DFT results

gaseous YH(NHMe)2, name: hydridobis(methylamido)yttrium by binary-encounter-Bethe (BEB) theory on Hartree-Fock orbitals with an ωB97M-V threshold (remark: not checked against measurements; Hartree-Fock's electronic state may differ from DFT's) => total cross section for ionization by electron impact at 70 eV 15.8 Å², total cross section for ionization by electron impact at 100 eV 15.3 Å², total cross section for ionization by electron impact at 200 eV 12.0 Å², total cross section for ionization by electron impact at 500 eV 7.03 Å², total cross section for ionization by electron impact at 1000 eV 4.25 Å²
the reaction SiH3OH* → SiH3* + OH* on Mo(111) by harmonic transition-state theory on r²SCAN+rVV10//rev-vdW-DF2 (remark: the same calculation in rev-vdW-DF2 missed its lab check on barriers; it probably has a faster way to split; only an estimate, as no saddle converged) => decadic logarithm of the forward rate coefficient in s⁻¹ at 200 °C 11.0, decadic logarithm of the forward rate coefficient in s⁻¹ at 300 °C 11.4, decadic logarithm of the forward rate coefficient in s⁻¹ at 400 °C 11.7, log10 of the reverse rate coefficient in s⁻¹ per surface site at 300 °C, for unit coverages of the reacting species -2.1, log10 of the reaction probability per gas-surface collision at 300 °C 0.0
amorphous InGaZnO4, O atom (bonded to 1 In, 1 Ga and 2 Zn; to 1 In, 1 Ga and 1 Zn without the defect; 2.80 Å from the defect) at interstitial H (charge -1; as a hydroxyl; nearest metals Ga at 2.4 Å, Ga at 2.6 Å, Zn at 2.9 Å, In at 2.9 Å and Zn at 3.0 Å) by HSE06 on r²SCAN geometries (remark: such values missed their lab check; a learned potential made the glass; it may ionize in a larger cell; metals trap two of the electrons, and in HSE06 such forms are almost never as stable as charge +1; includes a lasting rearrangement of the glass) => ¹⁷O NMR quadrupolar coupling parameter C_Q 2.61 MHz
β-Si3N4(0001) functionalized with Si-H (6.0 nm⁻²) and NH (6.0 nm⁻²), reaction Si-H* + HfCl4 → Si-Cl* + HfHCl3, cell footprint 1.50 nm² by r²SCAN+rVV10 (remark: this method missed its lab check on barriers) => E_a from the adsorbed state 1.59 eV, transition-state energy relative to the separated reactants 0.92 eV
Hf0.5Zr0.5O2, polar orthorhombic Pca21 structure, O sublattice 1.56% vacant with no charge compensation, (001) layer strained biaxially by 0%, random alloy modelled by a single Hf16Zr16O63 SQS, no domain walls, long axis as 1 and polarization direction as 3, fluorite taken as the nonpolar reference by r2SCAN (remark: not checked against measurements) => elastic stiffness coefficient c11 (Voigt notation) 371 GPa, elastic stiffness coefficient c22 (Voigt notation) 395 GPa, elastic stiffness coefficient c33 (Voigt notation) 379 GPa, elastic stiffness coefficient c23 (Voigt notation) 126 GPa, elastic stiffness coefficient c13 (Voigt notation) 108 GPa, elastic stiffness coefficient c12 (Voigt notation) 144 GPa
gas-phase reaction C2H6 → C2H5 + H by a collision-limit estimate on ωB97M(2)//PBE0-D3(BJ) with Lindemann falloff (remark: not checked against measurements) => log10(k_max / s⁻¹) at 300 °C in 100 Pa N2, with k_max an upper bound on the rate constant -21.1
H-passivated 4H-SiC(0001) surface with bilayer steps, reaction H* + H* → H2(g) (recombinative desorption) at an atom of a step's edge and a top atom bonded to it (C-H and Si-H), cell cross-section 2.62 nm² parallel to the surface by r²SCAN+rVV10 (remark: this method missed its lab check on barriers) => barrier height 3.43 eV, ΔE‡_rev (adsorbed products) 0.51 eV
two-atom system of uncharged B and Xe in free space, most stable electronic state found, E = 0 for the dissociated atoms by scalar-relativistic Hartree-Fock (remark: not checked against measurements) => interatomic potential energy U(r) at r = 2.8 Å 0.390 eV, interatomic potential energy U(r) at r = 3 Å 0.234 eV
alpha-aluminium oxide in R-3c, In incorporated on the Al sublattice, 1 × 10²⁰ neutral defects per cubic centimeter by PBEsol (partly with r²SCAN force constants) + T-matrix and Boltzmann transport (remark: the same calculation in r2SCAN missed its lab check) => mean phonon scattering rate at 2 THz due solely to defect-induced IFC changes 0.16 ns⁻¹, mean phonon scattering rate at 3 THz due solely to defect-induced IFC changes 0.93 ns⁻¹, mean phonon scattering rate at 4 THz due solely to defect-induced IFC changes 3.4 ns⁻¹, mean phonon scattering rate at 6 THz due solely to defect-induced IFC changes 36 ns⁻¹, mean phonon scattering rate at 8 THz due solely to defect-induced IFC changes 74 ns⁻¹, mean phonon scattering rate at 12 THz due solely to defect-induced IFC changes 90 ns⁻¹
ScAl7N8 in Cm, Ti interstitial defect, ordered alloy by r²SCAN with HSE06 band edges (remark: a lower state may be missing; an unsure finite-size correction; such peaks were too low in GaN) => peak emission energy E_em for electron capture at charge +3 (if radiative) 2.23 eV
C54 TiSi2 in Fddd, vanadium (V, which isn't a vacancy) on Ti's site by PBEsol (remark: not checked against measurements) => algebraically smallest eigenvalue of P_ij, the elastic dipole tensor (positive if the crystal expands) -4.9 eV, intermediate principal elastic dipole component (sign convention: positive = expansive) -4.2 eV, maximum eigenvalue of the elastic dipole tensor P_ij (positive = expansive) -3.7 eV
the gas-phase abstraction Ir(MeCp)(chd) + OH → Ir(cyclo[C(CH2)CHCHCHCH])(chd) + H2O, chd: 1,3-cyclohexadiene by ωB97X-D3(BJ) => Δ_rS(298 K, 1 bar) 6.4 J/(mol K), ΔZPVE from reactants to products -2.6 kJ/mol
substitutional B at a top-layer Co site of the Co/Si-terminated CoSi2(110) surface by RPBE on rescaled rev-vdW-DF2 geometries (remark: the same calculation in rev-vdW-DF2 missed its lab check on pure metals) => substitutional formation energy E_f (μ_B from gaseous BH3 minus 3/2 H2, μ_Co from ferromagnetic solid Co) 0.64 eV, segregation energy relative to the equivalent site 3.8 Å below the surface (negative if this site is favored) -0.18 eV
bixbyite indium sesquioxide, Mn incorporated on the In sublattice, minimum-energy configuration at every charge state by HSE06 (remark: not checked against measurements) => relaxation volume in charge state 0 -5.8 Å³
Si(001)-(2×1):Cl surface (termination intact outside the sites involved), band of the Si-Se stretch of SeH bonded to Si (mixed with the motion of the slab's own bonds; one mode per cell) at the reacting site after the step H2Se(g) → SeH* + H* (at the two atoms of one dimer (bare Si and bare Si)), cell covering 2.4 square nanometres by r²SCAN+rVV10 (remark: not checked against measurements; this method's intensities are noisy on Si and Ge, and weak ones by twofold or more; the product may have lower forms) => integrated IR absorption intensity per cell, polarised along the surface normal 5.2 km/mol
third transition state in the aqueous cleavage of the Si-N bond of Si(NH2)2(OH)-NHSiH3 (a cluster model of silicon nitride) by OH⁻ with N(CH3)4⁺, 3 further explicit waters, etchant at 1 mol/L, its parts already together, associative path; at this point: Si-N breaks by B3LYP-D4/C-PCM => Si-N bond distance (bond to the leaving group) 2.471 angstrom, magnitude of the imaginary vibrational frequency 140 cm⁻¹
AlN(10-10)-supported Cu_6 cluster (bare support), without surface reaction by HSE06+D3(BJ)//r²SCAN+rVV10 (remark: the same calculation in r2SCAN+rVV10 missed its lab check; the flat form isn't level) => energy of the heaped or upright form less the flat-lying form 0.07 eV
reaction Rh(CH2CHCHCH2)(Cp)* → Rh(CH2CHCCH2)(Cp)* + H* on Rh(111) by RPBE//rev-vdW-DF2 => activation energy from the adsorbed reactant 0.89 eV, E_a,app (from the gas-phase reactant) 0.31 eV
gas-phase silylation Ni(CH2CHCH2)Cp + SiH2Cl2 → Ni(SiHCl2)Cp + CH3CHCH2 by r²SCAN-D4//ωB97X-D3(BJ) (remark: not checked against measurements; the saddle lies below the separated products; part of the path wasn't followed, so the barrier may be higher) => enthalpy barrier at 298 K with respect to the free reactants on the singlet potential energy surface 32.8 kJ/mol
Ag in Fm-3m, free-standing 1.06 nm diameter [100] nanowire, 21 atoms per repeat, 300 K, current along the wire by PBEsol on rescaled r²SCAN geometries (remark: not checked against measurements) => ballistic conductance at E − E_F = -0.2 eV 9.14 G₀, ballistic conductance at E − E_F = -0.1 eV 9.91 G₀, ballistic conductance at E − E_F = +0.1 eV 8.49 G₀, ballistic conductance at E − E_F = +0.2 eV 7.91 G₀
gaseous WCl2Br2⁺, doublet, cation of: dibromodichlorotungsten by ωB97X-D3(BJ) => Hirshfeld charge of the tungsten atom 0.57 e, Hirshfeld atomic charge of each Cl 0.07 e, Hirshfeld atomic charge of each Br 0.14 e, Hirshfeld N_α − N_β for the W atom 0.71, Hirshfeld atomic spin population of each Cl 0.06, Hirshfeld atomic spin population of each Br 0.08
gas-phase reaction SbH2(NHtBu) → SbH + tBuNH2 by transition-state theory on ωB97M-V//PBE0-D3(BJ) (remark: not checked against measurements; the products need a change of spin) => log10 of the first-order rate coefficient at the high-pressure limit, in s⁻¹, at 200 °C -6.9, log10 of the first-order rate coefficient at the high-pressure limit, in s⁻¹, at 300 °C -3.3, log10 of the first-order rate coefficient at the high-pressure limit, in s⁻¹, at 400 °C -0.9
otherwise clean Si0.5Ge0.5(001)-2×1, strained to the lattice of Si (−2.0%), reaction SiH3* → SiH2* + H* (decomposition of an adsorbed fragment; the group's H moves to a surface Si atom that is three or more bonds from its site, and its Si atom bonds to a surface Ge atom that is two bonds from its site) at the two atoms of one dimer (Si-SiH3 and Si-H), 2.36 nm² cell by r²SCAN+rVV10 (remark: a state with two lone dangling bonds may have a lower, spin-polarized form; one random arrangement of the alloy; the reference surface relaxed to a lower form) => H-Si bond length of the newly formed bond in the product 1.49 angstrom, Si-Ge bond length of the newly formed bond in the product 2.46 angstrom
amorphous In-Ga-Zn oxide (In:Ga:Zn = 5:1:3), O atom (bonded to 2 In, 1 Ga and 1 Zn; 2.86 Å from the defect) (the lower in coupling of 2 such) at an O vacancy holding one H (charge +1; as H on metal; the missing O was bonded to 2 In and 1 Zn; nearest metals In at 2.1 Å, In at 2.1 Å, Zn at 2.2 Å, In at 3.2 Å and Zn at 3.2 Å) by r2SCAN (remark: such values missed their lab check; a learned potential made the glass) => ¹⁷O NMR quadrupolar coupling parameter C_Q -1.43 MHz, electric field gradient asymmetry parameter 0.24